HSE06 hybrid DFT run on monoclinic SrCrO4 (strontium chromium oxide) in #14, (010) facet, top layer half a layer of O, then O, SrCrO, O, O, SrCrO, O, 2 O and O, from the bulk band edges finished: ionization potential = 8.3 eV
HSE06 hybrid DFT run on tetragonal Al4CON2 in #121, (110) facet, top layer Al2CO, then Al2N2, from the bulk band edges finished: ionization potential = 6.4 eV